Calculated properties

- Al2InN6Sc3 (Amm2): DFT-HSE06 calculated band gap 1.77 eV